[B3LYP-D4/C-PCM] Ta–O bond cleavage in TaO(OH)2-OTaO(OH)2 (a cluster model of Ta2O5) by HF in aqueous solution, 3 extra explicit H2O, [etchant] = 1 M, incoming ligand coordinates to the metal first (remark: this method missed its lab check; the metal has fewer neighbors than in many solids, so may react far more easily than its film; the metal may hold too few waters; ωB97M-V's barriers on metals are below measured ones; forms with a further bridge, which can be much lower, were left out): free-energy increase ΔG at 25 °C between the two states identified by ωB97M-V as setting the barrier = 83.6 kJ mol⁻¹
[B3LYP-D4/C-PCM] Si-O scission by HOAc (aqueous, SiO2 modeled as the cluster Si(OSiH3)F2-OSiH3), 3 additional explicit water molecules, 1 M etchant, associative mechanism (remark: this method missed its lab check): free-energy increase ΔG at 25 °C between the two states identified by ωB97M-V as setting the barrier = 86.1 kJ mol⁻¹
[B3LYP-D4/C-PCM] aqueous cleavage of the Si-N bond of Si(OPO(OH)2)(OH)2-NHSiH3 (a cluster model of nitride in phosphoric acid) by water (helped by H3PO4), 3 additional explicit water molecules, 1 M etchant, associative mechanism (remark: this method missed its lab check; ωB97M-V's Si-N barriers are far below those from measured etch rates): free-energy increase ΔG at 25 °C between the two states identified by ωB97M-V as setting the barrier = -1.5 kJ mol⁻¹
[B3LYP-D4/C-PCM] Si–O bond cleavage in Si(OSiH3)2Cl-OSiH3 (a cluster model of SiO2) by HF in aqueous solution, 3 additional explicit water molecules, 1 M etchant, associative mechanism (remark: this method missed its lab check): free-energy increase ΔG at 25 °C between the two states identified by ωB97M-V as setting the barrier = 63.5 kJ mol⁻¹
[B3LYP-D4/C-PCM] oxidation of Si(OH)3–SnH3 (SiGeSn model cluster) at the Si–Sn bond by CH3COOOH(aq), reactants plus 3 explicit H2O, etchant conc. 1 M, multistep oxidative route (remark: this method missed its lab check): free-energy increase ΔG at 25 °C between the two states identified by ωB97M-V as setting the barrier = 76.3 kJ mol⁻¹
[B3LYP-D4/C-PCM] aqueous oxidation of the Si-Si bond of Si(AsH2)(SiH3)(OH)-SiH3 (a cluster model of silicon with arsenic) by peracetic acid, reactants plus 3 explicit H2O, etchant conc. 1 M, multistep oxidative route (remark: this method missed its lab check): free-energy increase ΔG at 25 °C between the two states identified by ωB97M-V as setting the barrier = 76.5 kJ mol⁻¹
[B3LYP-D4/C-PCM] scission of the Ga-N bond in [Ga(OH)3-NH2]⁻ (a model cluster for GaN in alkaline media) by OH⁻ in aqueous solution, 3 additional explicit water molecules, 1 M etchant, hydrolysis (remark: this method missed its lab check; continuum solvation is poor at so high a charge; the metal has fewer neighbors than in many solids, so may react far more easily than its film; the metal may hold too few waters; ωB97M-V's barriers on metals are below measured ones): free-energy increase ΔG at 25 °C between the two states identified by ωB97M-V as setting the barrier = 14.0 kJ mol⁻¹
[B3LYP-D4/C-PCM] wet chemical oxidation of the Si-Ge bond in SiGe (cluster model SiH2(OH)-Ge(SiH3)3) by aqueous H2O2, reactants plus 3 explicit H2O, etchant conc. 1 M, multistep oxidative route (remark: this method missed its lab check; ωB97M-V's barriers for Ge and SiGe are far above those from measured etch rates): free-energy increase ΔG at 25 °C between the two states identified by ωB97M-V as setting the barrier = 77.7 kJ mol⁻¹